Simulation summary

According to revTPSS, cubic Mn2FeGa in F-43m, cubic has a density of states within about 0.2 eV of the Fermi level of 0.882 states/eV per atom, a mean Fermi velocity of 1.718 10⁵ m/s, a spin polarisation near the Fermi level of 26.43 % and a largest spin moment on one atom of 3.033 μB.
According to hybrid DFT (HSE06), rhombohedral CoPdGe4 in R-3m, rhombohedral ((0001) biaxial strain, ε = -1%) has a density of states within about 0.2 eV of the Fermi level of 0.229 states/eV per atom, an energy relative to the unstrained cell of 2.159 meV/atom and a mean in-plane stress, positive in tension of -2.067 GPa.
According to DFT (PBEsol), rhombohedral Na2PdO2 in R-3m, rhombohedral has a density of states within about 0.2 eV of the Fermi level of 0.544 states/eV per atom.
At the DFT-LDA level, NiGe in P63/mmc (on the lattice of NiSn) shows a density of states within about 0.2 eV of the Fermi level of 0.622 states/eV per atom, a mean Fermi velocity of 5.905 10⁵ m/s and a largest spin moment on one atom of 0.000 μB.